Calculations on the reaction Zr(acac)* + 3 F* → Zr vacancy + ZrF3(acac)(g) at a top Zr atom (originally bonded to already come out onto the surface, 6.4 Å from its site, and has 6 F) on fluorinated (-111) surface of monoclinic ZrO2 with 18.0 F atoms per nm² (on a reconstructed surface, cell area 1.33 nm²) with RPBE//r2SCAN+rVV10 (remark: not checked against measurements; includes a rearrangement of the surface; the surface has many rebuilt forms, and lower ones may exist; the surface is metastable, as it has a lower form) yield an etch product desorption energy of 0.49 eV.
With ωB97M-V//r2SCAN+rVV10, we obtain for the reaction GaCl* + 2 F* → GaF2Cl(g) at the added Ga atom (originally bonded to 6 F) on GaF3(01-12) with a single extra GaF3 formula unit (in-plane supercell area: 2.01 nm2) (remark: not checked against measurements) an etch product desorption energy of 2.73 eV.
With rev-vdW-DF2//r2SCAN+rVV10, we obtain for the reaction Zn(NMe3)* + 2 Cl* → Zn vacancy + ZnCl2(NMe3)(g) at a top Zn atom (originally bonded to 4 Cl) on exposed (100) plane of delta-phase ZnCl2 (in-plane supercell area: 1.82 nm2) (remark: not checked against measurements) an etch product desorption energy of 2.06 eV.
Calculations on the reaction Zn(acac)* + F* → Zn vacancy + ZnF(acac)(g) at a top Zn atom (originally bonded to 4 F and 1 O) on fluorinated wurtzite ZnO(10-10) with 11.9 F/nm² (in-plane supercell area: 1.34 nm2) with RPBE//r2SCAN+rVV10 (remark: not checked against measurements; the surface is metastable, as it has a lower form) yield an etch product desorption energy of 0.34 eV.
Calculations on the reaction Hf(CH3)3* + Cl* → Hf vacancy + HfCl(CH3)3(g) at a top Hf atom (originally bonded to 4 O and 3 Cl) on chlorinated monoclinic HfO2(-111), with 9.2 Cl per nm² (1.31 nm² cell) with ωB97M-V//r2SCAN+rVV10 (remark: not checked against measurements; includes the strain of a crowded layer; may include a rearrangement of the surface) yield an etch product desorption energy of 1.77 eV.
Calculations on the reaction Hf(THF)* + 4 F* → Hf vacancy + HfF4(THF)(g) at a top Hf atom (originally bonded to 6 F) on HfF4(100) (1.52 nm² cell) with ωB97M-V//r2SCAN+rVV10 (remark: not checked against measurements) yield an etch product desorption energy of 4.40 eV.
Calculations on the reaction Co(tfac)2* → Co(tfac)2(g) (tfac = trifluoroacetylacetonate) at the added Co atom (originally bonded to 3 Co) on Co(0001) with an adatom (in-plane supercell area: 1.31 nm2) with r2SCAN+rVV10 (remark: not checked against measurements; another spin state is close in energy; crowded by its periodic images) yield an etch product desorption energy of 3.80 eV.
Calculations on the reaction Al(NMe2)* + 2 F* → Al vacancy + AlF2(NMe2)(g) at a top Al atom (originally bonded to 3 F and 3 O) on (0001) surface of fluorinated α-Al2O3, 10.2 F atoms/nm² (on a reconstructed surface, cell area 1.37 nm²) with rev-vdW-DF2//r2SCAN+rVV10 (remark: not checked against measurements; the starting site has a lower form; the surface has many rebuilt forms, and lower ones may exist) yield an etch product desorption energy of 4.86 eV.
With ωB97M-V//r2SCAN+rVV10, we obtain for the reaction NiBr* + Cl* → Ni vacancy + NiClBr(g) at a top Ni atom (originally bonded to 5 Cl) on (10-14) NiCl2 surface (in-plane supercell area: 1.44 nm2) (remark: not checked against measurements) an etch product desorption energy of 3.46 eV.
Calculations on the reaction Zr(NMe2)3* + F* → Zr vacancy + ZrF(NMe2)3(g) at a top Zr atom (originally bonded to already come out onto the surface, 6.4 Å from its site, and has 6 F) on fluorinated (-111) surface of monoclinic ZrO2 with 18.0 F atoms per nm² (on a reconstructed surface, cell area 1.33 nm²) with rev-vdW-DF2//r2SCAN+rVV10 (remark: not checked against measurements; includes a rearrangement of the surface; the surface has many rebuilt forms, and lower ones may exist; the surface is metastable, as it has a lower form) yield an etch product desorption energy of 2.31 eV.
With HSE06-D3(BJ)//r2SCAN+rVV10, we obtain for the reaction Mn(py)2* + 2 Cl* → Mn vacancy + MnCl2(py)2(g) (py = pyridine) at a top Mn atom (originally bonded to 5 Cl) on MnCl2(10-14) (1.58 nm² cell) (remark: not checked against measurements; a state may be metastable) an etch product desorption energy of 2.40 eV.
With RPBE//r2SCAN+rVV10, we obtain for the reaction Y(OCH3)* + 2 F* → Y vacancy + YF2(OCH3)(g) at a top Y atom (originally bonded to 8 F) on (010) YF3 surface (in-plane supercell area: 1.66 nm2) (remark: not checked against measurements) an etch product desorption energy of 3.30 eV.
With r2SCAN+rVV10, we obtain for the reaction InH2* + F* → In vacancy + InH2F(g) at a top In atom (originally bonded to 3 O and 3 F) on fluorinated bixbyite In2O3(111), F areal density 3.4 × 10¹⁴ cm⁻² (in-plane supercell area: 1.78 nm2) (remark: not checked against measurements; a state may be metastable) an etch product desorption energy of 3.89 eV.
With HSE06-D3(BJ)//r2SCAN+rVV10, we obtain for the reaction Al(acac)2* + F* → Al vacancy + AlF(acac)2(g) at a top Al atom (originally bonded to 5 F) on α-AlF3 (11-20) surface (in-plane supercell area: 1.39 nm2) (remark: not checked against measurements; a state may be metastable) an etch product desorption energy of 4.67 eV.
Calculations on the reaction ZrCl4* → ZrCl4(g) at the added Zr atom (originally bonded to 6 F) on β-ZrF4(100) carrying one extra ZrF4 formula unit (in-plane supercell area: 1.54 nm2) with r2SCAN+rVV10 (remark: not checked against measurements; a state may be metastable) yield an etch product desorption energy of 1.45 eV.
Calculations on the reaction La(NMe2)* + 2 F* → La vacancy + LaF2(NMe2)(g) at a top La atom (originally bonded to 9 F) on (0001) LaF3 surface (in-plane supercell area: 1.33 nm2) with r2SCAN+rVV10 (remark: not checked against measurements) yield an etch product desorption energy of 5.99 eV.